## Ba2Pd (P42/mnm, #136)
r²SCAN results
elastic shear modulus: 9 GPa
E-modulus: 23 GPa

## HfRu4Sc2Ta (P4/mmm, #123)
PBEsol results
elastic shear modulus: 101 GPa
E-modulus: 259 GPa

## B2 GaNi
PBEsol results
elastic shear modulus: 49 GPa
E-modulus: 135 GPa

## La2Y (P63/mmc, #194)
PBEsol results
elastic shear modulus: 19 GPa
E-modulus: 48 GPa

## Fe4O9W (P-1, #2)
r2SCAN+U results
elastic shear modulus: 90 GPa
E-modulus: 232 GPa

## AcSb (Fm-3m, #225)
r2SCAN+rVV10 results
elastic shear modulus: 33 GPa
E-modulus: 82 GPa

## BaPd (P63/mmc, #194)
r²SCAN results
elastic shear modulus: 15 GPa
E-modulus: 39 GPa

## GeO4W (C2/m, #12)
r²SCAN results
elastic shear modulus: 141 GPa
E-modulus: 363 GPa